{"formula": "Ga3Ir3Ti2HfMg3", "sg": "Imm2", "xc": "rev-vdW-DF2", "remark": "doubtful: it includes the strain energy of another functional's geometry", "energy of mixing from MgTiIrGa and MgHfIrGa in the F-43m structure [meV/atom]": -2.952}